DFT results

Crystal, System, Method, Result
wurtzite-structure Al0.75Sc0.25N with 6.25% anion-site occupancy by oxygen and 2.08% charge-compensating metal-site vacancies, "(0001) film at +2% biaxial strain, one quasi-random Al35Sc12N45O3 cell", r2SCAN+rVV10, effective coordination number of Al 4.0; mean bond length of Al 1.910 Å; effective coordination number of Sc 4.1; mean bond length of Sc 2.094 Å; effective coordination number of N 3.8; mean bond length of N 1.944 Å
rs-AlN with 6.25 cation% Zn and 2.08 cation% W, "stress-free, one quasi-random Al44Zn3WN48 cell", r2SCAN+rVV10, effective coordination number of Al 5.9; mean bond length of Al 2.023 Å; effective coordination number of Zn 5.9; mean bond length of Zn 2.117 Å; effective coordination number of W 5.8; mean bond length of W 2.009 Å
layered hexagonal polymorph of AlN (kept unbuckled) containing 2.08% beryllium in its cation sublattice and 2.08% oxygen in its anion sublattice, "stress-free, one quasi-random Al47BeN47O cell", r2SCAN+rVV10, effective coordination number of Al 4.7; mean bond length of Al 1.942 Å; effective coordination number of Be 2.9; mean bond length of Be 1.782 Å; effective coordination number of N 4.7; mean bond length of N 1.940 Å
Hf-doped wurtzite AlN with Hf on 6.25% of cation sites and charge-compensating vacancies on 2.08% of cation sites, "(0001) film at +1% biaxial strain, one quasi-random Al44Hf3N48 cell", r2SCAN+rVV10, effective coordination number of Al 4.0; mean bond length of Al 1.901 Å; effective coordination number of Hf 4.2; mean bond length of Hf 2.055 Å; effective coordination number of N 3.9; mean bond length of N 1.907 Å
"zinc and vanadium co-doped AlN, hexagonal BN-like polymorph with planarity enforced, 25% and 12.5% of cation sites respectively", "stress-free, one quasi-random Al30Zn12V6N48 cell", r2SCAN+rVV10, effective coordination number of Al 4.4; mean bond length of Al 1.937 Å; effective coordination number of V 4.0; mean bond length of V 1.870 Å; effective coordination number of Zn 4.3; mean bond length of Zn 2.042 Å
"h-BN-like Al0.67Sc0.33N with 12.5% Si and 4.17% compensating vacancies on the cation sublattice, constrained to be planar", "stress-free, one quasi-random Al24Sc16Si6N48 cell", r2SCAN+rVV10, effective coordination number of Al 4.5; mean bond length of Al 1.968 Å; effective coordination number of Sc 4.7; mean bond length of Sc 2.099 Å; effective coordination number of Si 3.9; mean bond length of Si 1.811 Å
layered hexagonal polymorph of Al0.67Sc0.33N (kept unbuckled) containing 2.08% titanium in its cation sublattice and 2.08% carbon in its anion sublattice, "stress-free, one quasi-random Al31Sc16TiCN47 cell", r2SCAN+rVV10, effective coordination number of Al 4.6; mean bond length of Al 1.979 Å; effective coordination number of Sc 4.9; mean bond length of Sc 2.112 Å; effective coordination number of Ti 4.5; mean bond length of Ti 2.005 Å
rock salt AlN with Ca on 25% of the cation sites and Ti on 25% of the cation sites, "stress-free, one quasi-random Al24Ca12Ti12N48 cell", r2SCAN+rVV10, effective coordination number of Al 5.0; mean bond length of Al 2.038 Å; effective coordination number of Ti 5.1; mean bond length of Ti 2.052 Å; effective coordination number of Ca 5.8; mean bond length of Ca 2.329 Å
zinc blende AlN with Gd on 41.7% of the cation sites, "stress-free, one quasi-random Al28Gd20N48 cell", r2SCAN+rVV10, effective coordination number of Al 3.9; mean bond length of Al 1.926 Å; effective coordination number of Gd 4.0; mean bond length of Gd 2.272 Å; effective coordination number of N 3.2; mean bond length of N 1.987 Å
wurtzite AlN with In on 33.3% of the cation sites, "(0001) film at -3% biaxial strain, one quasi-random Al32In16N48 cell", r2SCAN+rVV10, effective coordination number of Al 4.0; mean bond length of Al 1.881 Å; effective coordination number of In 4.0; mean bond length of In 2.101 Å; effective coordination number of N 3.7; mean bond length of N 1.923 Å
"aluminum-doped Hf0.5Zr0.5O2, monoclinic P21/c polymorph, 6.25% cation-site substitution, 1.56% of O sites vacant as compensation", "clamped to the polar phase's (001) plane at +1% biaxial strain, in its own lowest orientation, one quasi-random Hf15Zr15Al2O63 cell", r2SCAN+rVV10, effective coordination number of Al 5.2; mean bond length of Al 1.914 Å; effective coordination number of Hf 6.6; mean bond length of Hf 2.116 Å; effective coordination number of Zr 6.5; mean bond length of Zr 2.122 Å
tetragonal P42/nmc ZrO2 co-doped with Al on 3.12% of cation sites and F on 1.56% of anion sites, "stress-free, one quasi-random Zr31AlO63F cell", r2SCAN+rVV10, effective coordination number of Al 4.6; mean bond length of Al 1.848 Å; effective coordination number of Zr 6.6; mean bond length of Zr 2.150 Å; effective coordination number of O 3.2; mean bond length of O 2.137 Å